[rVV10] monoclinic ReMoO6 (space group P21/m): average distance from the Re site to its 5 nearest neighbors = 1.889 Å